Calculations on an O vacancy near the interface of SiO2 on 4H-SiC(11-20) (4.0 Å into the amorphous SiO2 from interface 2, at a site bonded to 2 Si) with HISS (remark: one site in one model; shallow levels aren't counted) yield an equilibrium charge state for E_F = E_VBM of 4H-SiC of 2 e and a q(E_F = E_C), 4H-SiC of 0.00 e.